Calculated properties

ordered AgSn0.5Ge0.5Te2 (Fmm2, #42), neutral Sn vacancy (V(Sn)), 32-site supercell, all Δμ = 0 relative to the elemental phases by PET-MAD-S 1.6 (machine-learned potential) => formation energy 0.94 eV
Rb2TcF6 (P-3m1, #164), neutral F vacancy (V(F)), 27-site supercell, all Δμ = 0 relative to the elemental phases by N12 (remark: doubtful: it includes the strain energy of another functional's geometry) => formation energy 4.47 eV
In3Al3As4Sb2 (Cm, #8), neutral Sb vacancy (V(Sb)) (next to 4 Al), 36-site supercell, all Δμ = 0 relative to the elemental phases by rev-vdW-DF2 (remark: doubtful) => formation energy 2.97 eV
TaVMn (Imma, #74), neutral vanadium-on-Ta antisite defect, 36-site supercell, all Δμ = 0 relative to the elemental phases by r²SCAN+rVV10 (remark: doubtful: it includes the strain energy of another functional's geometry) => formation energy -0.74 eV
Y2Ir3Ga (R-3m, #166), neutral Ir-on-Y antisite defect (Ir(Y)), 48-site supercell, all Δμ = 0 relative to the elemental phases by SevenNet-0 (machine-learned potential) => formation energy 1.80 eV
Sc3In3Ga2N8 (Cm), neutral Ga-on-In antisite (site 3 of 3), 48-atom cell, from the pure elements by MACE-MPA-0+D3(BJ) (machine-learned potential) => formation energy -0.82 eV
Ni3Sn4 (R-3m, #166), neutral Ni vacancy (V(Ni)) (next to 2 Ni and 6 Sn), in the tin-rich limit, using a cell of 28 atoms by r²SCAN+SOC (remark: doubtful: it includes the strain energy of another functional's geometry) => formation energy 0.66 eV
Y3GeTe2 (P-3m1, #164), neutral interstitial H (H(i)), 24-site supercell, all Δμ = 0 relative to the elemental phases by WC (remark: doubtful: it includes the strain energy of another functional's geometry) => formation energy -0.02 eV
La4Rh (I4_1/amd, #141), neutral Rh vacancy (V(Rh)), in the rhodium-rich limit, using a cell of 30 atoms by HSE06 (remark: doubtful: it includes the strain energy of another functional's geometry) => formation energy 2.77 eV
Ti2MoPd (Fm-3m, #225), neutral Ti vacancy (V(Ti)), 32-site supercell, all Δμ = 0 relative to the elemental phases by PBEsol => formation energy 3.60 eV
Ca3Mg3In8 (C2/m, #12), neutral Mg-on-Ca antisite defect (Mg(Ca)) (17-fold site), 28-site supercell, all Δμ = 0 relative to the elemental phases by PBEsol => formation energy 1.55 eV
Ge7SSe2Te4 (Cm), neutral Se vacancy (6-fold site), 42-atom cell, from the pure elements by r2SCAN => formation energy 2.65 eV
Pd9In2Sb (P4/mmm, #123), neutral In-on-Pd antisite defect (In(Pd)) (site 4 of 4), 24-site supercell, all Δμ = 0 relative to the elemental phases by PET-MAD-S 1.6 (machine-learned potential) => formation energy 0.01 eV
La2AlSi2 (P4/mbm, #127), neutral Al vacancy (V(Al)), 30-site supercell, all Δμ = 0 relative to the elemental phases by PET-OMAD-S (machine-learned potential) => formation energy 1.31 eV
YSc2Al3N6 (P-3m1, #164), neutral Sc-on-Y antisite defect (Sc(Y)), 48-site supercell, all Δμ = 0 relative to the elemental phases by r²SCAN+rVV10 => formation energy -1.24 eV
La4RhPtTe2 (P2/m), neutral Rh-on-Te antisite (site 1 of 2), 32-atom cell, from the pure elements by PET-OMat-S (machine-learned potential) => formation energy 2.77 eV